Simulation summary

Compound & System & Method & Remark & Result \\
\hline
P substituting for Si at the Si(001)/SiO2 interface (dimer-containing model) & areal density 1.69 × 10¹⁴ cm⁻² & DFT-HSE06 & includes band bending; an idealized interface; this method failed its lab check & dopant-induced potential step at the SiO2/Si interface (positive when SiO2 bands rise relative to Si) -0.40 eV \\
As in place of Si at the interface of SiO2 on Si(111), graded model & 0.65×10¹⁴ per cm² & DFT-r2SCAN & a nearly equal site gives another shift; includes band bending; an idealized interface; this method failed its lab check & dopant-induced potential step at the SiO2/Si interface (positive when SiO2 bands rise relative to Si) -0.48 eV \\
K interstitial at the abrupt Si(110)/SiO2 interface & areal density 1.59 × 10¹⁴ cm⁻² & DFT-HSE06 & another sort of site lies lower; a nearly equal site gives another shift; includes band bending; a lone dopant may differ; an idealized interface; this method failed its lab check & dopant-induced potential step at the SiO2/Si interface (positive when SiO2 bands rise relative to Si) -2.63 eV \\
B in place of Ge at the interface of GeO2 on Ge(111) & 1.79×10¹⁴ per cm² & DFT-HSE06 & includes band bending; an idealized interface; this method failed its lab check & dopant-induced potential step at the GeO2/Ge interface (positive when GeO2 bands rise relative to Ge) 0.25 eV \\
La in place of Ge or Si at the interface of SiO2 on Si0.5Ge0.5(001) & 1.62×10¹⁴ per cm² & DFT-HSE06 & includes band bending; a lone dopant may differ; an idealized interface; this method failed its lab check & electron potential energy step due to the dopant, SiO2 side minus Si0.5Ge0.5 side -0.77 eV \\
SiO2/4H-SiC(0001) interface with Sb on the Si site & areal density 1.74 × 10¹⁴ cm⁻² & DFT-r2SCAN & includes band bending; an idealized interface; this method failed its lab check & electron potential energy step due to the dopant, SiO2 side minus SiC side 0.14 eV \\
substitutional In at the SiO2/Si(110) interface, Si site, abrupt interface model & areal density 0.8 × 10¹⁴ cm⁻² & DFT-r2SCAN & includes band bending; an idealized interface; this method failed its lab check & dopant-induced potential step at the SiO2/Si interface (positive when SiO2 bands rise relative to Si) 0.08 eV \\
P replacing Ge or Si at the interface of SiO2 grown on Si0.75Ge0.25(001) & areal density 1.66 × 10¹⁴ cm⁻² & DFT-HSE06 & a nearly equal site gives another shift; includes band bending; an idealized interface; this method failed its lab check & electron potential energy step due to the dopant, SiO2 side minus Si0.75Ge0.25 side -0.82 eV \\
La in place of Si at the interface of SiO2 on Si(111), abrupt model & 0.49×10¹⁴ per cm² & DFT-r2SCAN & includes band bending; an idealized interface; this method failed its lab check & dopant-induced potential step at the SiO2/Si interface (positive when SiO2 bands rise relative to Si) 0.25 eV \\